r2SCAN gives BaYPd2 (space group Pmmn) a V/N of 27.0 Å3/atom.
r2SCAN predicts that orthorhombic Au<sub>2</sub>PtBaCs (space group Cmcm) has a formation enthalpy of -0.58 eV per atom.
r2SCAN gives Ni3CuZn4 (space group P4/mmm) a ρ of 8.84 g/cm^3, an energy relative to competing phases of 4 meV/atom, a cohesive energy per atom of 3.18 eV per atom and a N(E<sub>F</sub>) of 0.37 per eV per atom.
HSE06 gives monoclinic Hf<sub>2</sub>YRbO<sub>6</sub> (space group P2<sub>1</sub>/m) a computed bandgap of 5.86 eV.
r2SCAN predicts that triclinic Ba<sub>6</sub>Mo<sub>5</sub>O<sub>24</sub>As (space group P-1) has a shear modulus μ of 25 GPa and a modulus of elasticity of 66 GPa.
r2SCAN predicts that orthorhombic Sb<sub>3</sub>AsS<sub>6</sub> (space group Pmc2<sub>1</sub>) has a r2SCAN electronic dielectric constant of 11.48.
vdW-DF-cx gives trigonal GeNF (space group P-3m1) a V/N of 13.3 Å3/atom.
r2SCAN+rVV10 predicts that HoErFeB6 (space group Pbam) has a V/N of 10.0 Å3/atom.
r2SCAN+D4 gives trigonal hydridosilsesquioxane (space group P321) a net spin moment of 0.00 μ_B/atom.
r2SCAN predicts that the (211) surface of ScTiN (space group F-43m) has a surface formation energy of 2.05 J/m2.
HSE06 gives Mg4HfTe6 (space group P-31m) a computed bandgap of 1.28 eV.
HSE06+D3 predicts that hexagonal hafnium(II) chloride (space group P6<sub>3</sub>/mmc) has a V/N of 19.9 Å3/atom.